Calculated properties

At the GGA-PBEsol level, Ga<sub>2</sub>SiSe in I-42d (+1% biaxial strain in the (100) plane, other dimensions held) shows a strain energy of 1.945 meV per atom and a direction-averaged in-plane stress σ<sub>ip</sub> (positive for tension) of 1.328 GPa.

According to GGA-PBEsol, chalcopyrite silver indium sulfide in I-42d (+2% uniaxial strain along [100], other dimensions held) has a strain energy of 2.214 meV per atom and a uniaxial stress (tension positive) of 1.473 GPa.

At the SevenNet-0 (machine-learned potential) level, Pb3Sn3Se2Te4 in C2/m (+3% biaxial strain in the (010) plane, other dimensions held) shows a strain energy of 15.55 meV per atom and a direction-averaged in-plane stress σ<sub>ip</sub> (positive for tension) of 2.279 GPa.

According to rVV10, CaAgSeCl in R-3m (-1.5% biaxial strain in the (0001) plane) has a strain energy of 1.947 meV per atom and a direction-averaged in-plane stress σ<sub>ip</sub> (positive for tension) of -0.867 GPa.

According to r²SCAN+D3(BJ)-ATM+SOC, tantala in C2/m (-1% biaxial strain in the (100) plane) has a strain energy of 1.758 meV per atom and a direction-averaged in-plane stress σ<sub>ip</sub> (positive for tension) of -1.676 GPa.

At the r²SCAN level, polar orthorhombic zirconium dioxide (+1% biaxial strain in the (010) plane, other dimensions held) shows a strain energy of 3.184 meV per atom and a direction-averaged in-plane stress σ<sub>ip</sub> (positive for tension) of 4.351 GPa.

According to GGA-PBEsol, CsCl-type barium telluride (-1.5% biaxial strain in the (001) plane) has a strain energy of 5.200 meV per atom and a direction-averaged in-plane stress σ<sub>ip</sub> (positive for tension) of -1.492 GPa.

At the GGA-PBEsol level, RbBrF2 in P63/mmc (+2% biaxial strain in the (0001) plane, other dimensions held) shows a strain energy of 1.760 meV per atom and a direction-averaged in-plane stress σ<sub>ip</sub> (positive for tension) of 0.578 GPa.

According to EAM (force field), Mo<sub>3</sub>Co in Immm (+1% uniaxial strain along [001]) has a strain energy of 1.036 meV per atom and a uniaxial stress (tension positive) of 2.229 GPa.

According to r²SCAN, SrMgZn2F8 in Cmmm (+2.4% biaxial strain in the (001) plane, other dimensions held) has a strain energy of 8.780 meV per atom and a direction-averaged in-plane stress σ<sub>ip</sub> (positive for tension) of 4.213 GPa.

At the PET-OMAD-S (machine-learned potential) level, AlAuZr in P6<sub>3</sub>/mmc (-1.5% uniaxial strain along [11-20]) shows a strain energy of 2.091 meV per atom and a uniaxial stress (tension positive) of -2.503 GPa.

At the PET-MAD-S 1.6 (machine-learned potential) level, Ca<sub>3</sub>SiO in Imma (+2% biaxial strain in the (001) plane) shows a strain energy of 7.335 meV per atom and a direction-averaged in-plane stress σ<sub>ip</sub> (positive for tension) of 2.723 GPa.